DFT results

compound & space group & system & theory & remark & result \\
\hline
rhombohedral TeS2 (tellurium disulfide) & R-3m & -2% (0001) biaxial strain & HSE06+D3 & - & lowest optical phonon at the zone centre (negative if imaginary) -53.02 cm⁻¹ \\
MgZnSe2 & R-3m & - & PBEsol & without LO-TO splitting & highest zone-center phonon frequency 269 cm-1 \\
orthorhombic SrSbNO2 & Ima2 & - & MACE-MPA-0+D3(BJ) (machine-learned potential) & without LO-TO splitting & highest zone-center phonon frequency 836 cm-1 \\
tetragonal ZnZr5 & P4/mmm & - & PBEsol & without LO-TO splitting & highest zone-center phonon frequency 195 cm-1 \\
cubic MoGe & Pm-3m & - & r²SCAN & - & density 9.338 g/cm³; mean distance to the nearest neighbour 2.690 Å; lattice constant a 3.107 Å; mean distance from the Ge site to its 8 nearest neighbours 2.690 Å \\
Cd2Sc3InO8 & R-3m & - & r²SCAN & - & static dielectric constant 13.9 \\
half-Heusler PdTiGe & - & -1.5% (110) biaxial strain & vdW-DF-C09 & - & energy relative to the unstrained cell 6.203 meV/atom; mean in-plane stress, positive in tension -4.105 GPa \\
monoclinic Mo6V4TiZr & C2/m & - & HISS & - & computed band gap 0.00 eV \\
rhombohedral Ga2InBAs4 & R3m & - & HSE06 & without LO-TO splitting & highest zone-center phonon frequency 645 cm-1 \\
tetragonal Sr2Ba2P2O & I4/mmm & - & SevenNet-0+D3(BJ) (machine-learned potential) & - & volume 27.8 Å³/atom \\
MgSnTe2 & R-3m & at 2 GPa & LDA & - & volume 27.3 Å³/atom \\
tetragonal AlCuSc2 & P4/mmm & - & r²SCAN & - & volume 18.2 Å³/atom \\
monoclinic MnAsS4 & C2/m & - & rev-vdW-DF2 & doubtful: it includes the strain energy of another functional's geometry & formation energy -0.43 eV/atom \\
tetragonal BaNaSF & P4/nmm & - & PET-MAD-S 1.6 (machine-learned potential) & - & formation energy -2.68 eV/atom \\
triclinic HgZnPt2Hf2 & P-1 & - & HSE06 & - & volume 18.0 Å³/atom \\
orthorhombic La2MgSr & Pmm2 & - & PBEsol & - & computed band gap 0.00 eV \\